Simulation summary

compound, case, functional, remark, result
low-quartz SiO2 (0001) surface capped with F at 9.7 atoms per nm², "etch step (*O)SiF3 + H2O(g) → *OH + SiF3(OH)(g) (H2O breaking the last Si-O back bond; once the site has reacted with 1 HF), lateral cell size: 1.44 nm²", HSE06-D3(BJ)//r2SCAN+rVV10 with a ωB97M-V cluster correction, r2SCAN+rVV10 missed its lab check on barriers, activation barrier relative to the adsorbed reactants 1.21 eV; transition-state energy minus the sum of the isolated reactant energies 0.93 eV; transition-state energy relative to the adsorbed products 1.25 eV
β-Si3N4(0001) surface with 6.0 NH2/nm² and 6.0 NH/nm², "reaction N-SiMe(NMe2)2* + NH3 → N-SiMe(NH2)(NMe2)* + HNMe2 (co-reactant's ligand exchange; following N-H* + SiMe(NMe2)3 → N-SiMe(NMe2)2* + HNMe2; the grafted Si is bonded to one NH of the surface), computational cell spanning 1.50 nm^2", HSE06-D3(BJ)//r2SCAN+rVV10 with a ωB97M-V cluster correction, r2SCAN+rVV10 missed its lab check on barriers, energy barrier relative to the adsorbed reactants 1.81 eV; energy of the activated complex with the isolated reactants taken as zero 1.42 eV; transition-state energy relative to the adsorbed products 1.75 eV
Ge(111) with a single hydrogen atom chemisorbed on each first-layer germanium atom, "etch step (*Ge)SiF3 + HCl(g) → *GeH + SiClF3(g) (HCl breaking the last Si-Ge back bond), lateral cell size: 1.25 nm²", r2SCAN+rVV10, this method missed its lab check on barriers, "activation barrier relative to the adsorbed reactants 1.44 eV; transition-state energy minus the sum of the isolated reactant energies 1.25 eV; transition-state energy relative to the adsorbed products 2.01 eV; effective barrier (largest energy rise from an earlier to a later state along the pathway, including desorption) 1.44 eV"
Si(110) with a single hydrogen atom chemisorbed on each first-layer silicon atom, "etch step (*Si)(*SiH)Si(OH)2 + HF(g) → (*SiH)SiF(OH)2 + *SiH (HF breaking the Si-Si back bond; once the site has reacted with 1 H2O), lateral cell size: 1.25 nm²", HSE06-D3(BJ)//r2SCAN+rVV10 with a CCSD(T) cluster correction, r2SCAN+rVV10 missed its lab check on barriers, activation barrier relative to the adsorbed reactants 1.79 eV; transition-state energy minus the sum of the isolated reactant energies 1.32 eV; reverse barrier 3.37 eV